{"compound": "AlSBr", "space_group": "P2₁/m", "method": "HSE06+D3", "shortest Al–X distance (X any atom) [Å]": 2.233}
{"compound": "Mg₂Al", "space_group": "C2/c", "method": "DFT (r2SCAN)", "shortest Al–X distance (X any atom) [Å]": 2.997}